Computed values

Compound & Space group & Theory & Result \\
\hline
Pd9MnLa2 & P4/mmm, no. 123 & r²SCAN & stiffness coefficient c11 167 GPa; stiffness coefficient c12 102 GPa; stiffness coefficient c13 110 GPa; stiffness coefficient c33 170 GPa; stiffness coefficient c44 51.5 GPa; stiffness coefficient c66 45.7 GPa \\
Pt2Ga & Pnma & r²SCAN & principal component of the electric field gradient at the gallium site 5.08 ×10²¹ V/m²; asymmetry parameter of the electric field gradient at Ga 0.28; Ga quadrupolar coupling magnitude 21.0 MHz; highest zero-field quadrupole resonance frequency of the Ga nuclei 10.6 MHz \\